DFT results

HSE06 run on F6 Fe1 Y1, Co-for-Fe substitution in a sheet, 16.7% Co-doped finished: distance between the outermost atomic planes = 2.534 angstrom, doped-site bond distance d_avg, averaged over the 6 nearest neighbours = 1.921 angstrom, per-atom area change ΔA/A_0 = -0.254 %
r2SCAN+rVV10 run on orthorhombic ordered GeSe0.5Te0.5 [Pmc2_1], 2D sheet, thickness of 4 layers (remark: doubtful: the cell's symmetry or starting geometry may have kept it from a lower structure) finished: distance between the outermost atomic planes = 20.84 angstrom
r2SCAN run on Mo3 S10 Ta2, neutral Mo-on-Ta antisite (site 2 of 2) in a sheet, 30-atom supercell finished: distance between the outermost atomic planes = 3.110 angstrom, average outward displacement of the defect's nearest neighbors = -0.035 angstrom, largest displacement magnitude among host-lattice atoms = 0.044 angstrom
HSE06 run on ordered In2SSe1.5Te0.5, neutral Se vacancy (site 2 of 3) in a sheet, 20-atom supercell finished: distance between the outermost atomic planes = 6.932 angstrom, average outward displacement of the defect's nearest neighbors = -0.103 angstrom, largest displacement magnitude among host-lattice atoms = 0.506 angstrom